interstitial H in amorphous Ga-Zn oxide (Ga:Zn = 1:2), Fermi level at the conduction band minimum, against ½H2
functional: DD-PBE0
remark: a learned potential made the glass; not checked against measurements
standard deviation over samples of the formation energy at the most stable site, charge +1: 0.23 eV
SD over samples of E_f at the most stable site (q = -1, hydride only at q = -1): 0.25 eV